First-principles data

At the ωB97M-V/SMD//B3LYP-D4 level, INT2 for Ga–P cleavage by HCl in the GaP cluster model Ga(OH)2(H2O)-PH2 in aqueous solution (3 further explicit waters, etchant at 1 mol/L, its parts already together, a path on which the metal first binds the new group; at this point: with the bond whole and a new group other than water on the metal) shows a Wiberg bond order (WBO) of the gallium–phosphorus bond to the leaving group of 0.46, an IAO charge on the central Ga atom of 1.06 e, an IAO partial charge of the leaving phosphorus atom of 0.24 e and a WBI of the newly formed Ga–Cl bond of 0.78.
According to ωB97M-V/SMD//B3LYP-D4, INT2 for Ga–P cleavage by HF in the GaP cluster model Ga(OH)2(H2O)-PH2 in aqueous solution (3 further explicit waters, etchant at 1 mol/L, a path on which the metal first binds the new group; at this point: with the bond whole and a new group other than water on the metal) has a Wiberg bond order (WBO) of the gallium–phosphorus bond to the leaving group of 0.44, an IAO charge on the central Ga atom of 1.26 e, an IAO partial charge of the leaving phosphorus atom of 0.22 e and a WBI of the newly formed Ga–F bond of 0.49.
At the ωB97M-V/SMD//B3LYP-D4 level, the second TS in the aqueous Ga-P bond-breaking reaction between HF and the Ga(OH)2(H2O)-PH2 cluster model of GaP (3 further explicit waters, etchant at 1 mol/L, a path on which the metal first binds the new group; at this point: H transfer) shows a Wiberg bond order (WBO) of the gallium–phosphorus bond to the leaving group of 0.77, an IAO charge on the central Ga atom of 1.21 e and an IAO partial charge of the leaving phosphorus atom of 0.02 e.
At the ωB97M-V/SMD//B3LYP-D4 level, the first intermediate in the cleavage of the Ga–P bond of the GaP cluster model Ga(OH)2(H2O)-PH2 by H3PO4 in aqueous solution (3 further explicit waters, etchant at 1 mol/L, a path on which the metal first binds the new group; at this point: with the bond whole and a new group other than water on the metal) shows a Wiberg bond order (WBO) of the gallium–phosphorus bond to the leaving group of 0.98, an IAO charge on the central Ga atom of 1.10 e and an IAO partial charge of the leaving phosphorus atom of -0.20 e.
According to ωB97M-V/SMD//B3LYP-D4, the third intermediate in the aqueous oxidation of the Ga-P bond of Ga(OH)2(H2O)-PH2 (a cluster model of GaP) by Br2 (3 further explicit waters, etchant at 1 mol/L, multistep oxidation; at this point: with the bond whole and a new group other than water on the metal after the oxidant has split) has a Wiberg bond order (WBO) of the gallium–phosphorus bond to the leaving group of 0.56, an IAO charge on the central Ga atom of 1.07 e, an IAO partial charge of the leaving phosphorus atom of 0.41 e and a WBI of the newly formed Ga–Br bond of 0.49.
According to ωB97M-V/SMD//B3LYP-D4, the first saddle point along the reaction coordinate for Ga–P cleavage by OH⁻ in water (GaP modeled as a Ga(OH)2(H2O)-PH2 cluster) (4 further explicit waters, etchant at 1 mol/L, hydrolysis; at this point: Ga-O forms and Ga-P breaks) (remark: the vibrations don't confirm a saddle) has a Wiberg bond order (WBO) of the gallium–phosphorus bond to the leaving group of 0.10, an IAO charge on the central Ga atom of 1.32 e, an IAO partial charge of the leaving phosphorus atom of -0.73 e and a Wiberg index for the partially formed Ga-O bond of 0.45.
At the ωB97M-V/SMD//B3LYP-D4 level, TS1 for Ga-P hydrolysis of Ga(OH)2(H2O)-PH2 (GaP cluster model) in water (3 further explicit waters, in pure water, hydrolysis; at this point: H transfer) shows a Wiberg bond order (WBO) of the gallium–phosphorus bond to the leaving group of 0.73, an IAO charge on the central Ga atom of 1.17 e and an IAO partial charge of the leaving phosphorus atom of -0.02 e.
According to ωB97M-V/SMD//B3LYP-D4, the second intermediate in the aqueous cleavage of the Ga-P bond of GaCl2(H2O)-PH2 (a cluster model of GaP) by H3PO4 (3 further explicit waters, etchant at 1 mol/L, a path on which the metal first binds the new group; at this point: with the bond whole and a new group other than water on the metal) has a Wiberg bond order (WBO) of the gallium–phosphorus bond to the leaving group of 0.71, an IAO charge on the central Ga atom of 0.87 e and an IAO partial charge of the leaving phosphorus atom of 0.34 e.
According to ωB97M-V/SMD//B3LYP-D4, the first intermediate in the aqueous oxidation of the Ga-P bond of Ga(OH)2(H2O)-PH2 (a cluster model of GaP) by Cl2 (3 further explicit waters, etchant at 1 mol/L, multistep oxidation; at this point: with the bond whole and no new group other than water on the metal after the oxidant has split) has a Wiberg bond order (WBO) of the gallium–phosphorus bond to the leaving group of 0.59, an IAO charge on the central Ga atom of 1.23 e and an IAO partial charge of the leaving phosphorus atom of 0.53 e.
According to ωB97M-V/SMD//B3LYP-D4, the first transition state in the aqueous cleavage of the Ga-P bond of Ga(OH)2(H2O)-PH2 (a cluster model of GaP) by acid hydrolysis with H3O⁺ (6 further explicit waters, etchant at 1 mol/L, hydrolysis; at this point: 2 H transfers) has a Wiberg bond order (WBO) of the gallium–phosphorus bond to the leaving group of 0.82, an IAO charge on the central Ga atom of 1.18 e and an IAO partial charge of the leaving phosphorus atom of 0.05 e.
At the ωB97M-V/SMD//B3LYP-D4 level, the second intermediate in the aqueous cleavage of the Ga-P bond of Ga(OH)2(H2O)-PH2 (a cluster model of GaP) by HBr (3 further explicit waters, etchant at 1 mol/L, its parts already together, a path on which the metal first binds the new group; at this point: with the bond whole and a new group other than water on the metal) shows a Wiberg bond order (WBO) of the gallium–phosphorus bond to the leaving group of 0.46, an IAO charge on the central Ga atom of 1.01 e, an IAO partial charge of the leaving phosphorus atom of 0.24 e and a WBI of the newly formed Ga–Br bond of 0.82.
At the ωB97M-V/SMD//B3LYP-D4 level, the first intermediate in the aqueous cleavage of the Ga-P bond of Ga(OH)2(H2O)-PH2 (a cluster model of GaP) by HCl (3 further explicit waters, etchant at 1 mol/L, its parts already together, a path on which the metal first binds the new group; at this point: with the bond whole and a new group other than water on the metal) shows a Wiberg bond order (WBO) of the gallium–phosphorus bond to the leaving group of 0.95, an IAO charge on the central Ga atom of 0.95 e, an IAO partial charge of the leaving phosphorus atom of -0.21 e and a WBI of the newly formed Ga–Cl bond of 0.80.
According to ωB97M-V/SMD//B3LYP-D4, the first intermediate in the cleavage of the Ga–P bond of the GaP cluster model GaCl2(H2O)-PH2 by HCl in aqueous solution (3 further explicit waters, etchant at 1 mol/L, its parts already together, a path on which the metal first binds the new group; at this point: with the bond whole and no new group other than water on the metal) has a Wiberg bond order (WBO) of the gallium–phosphorus bond to the leaving group of 0.72, an IAO charge on the central Ga atom of 0.89 e and an IAO partial charge of the leaving phosphorus atom of 0.32 e.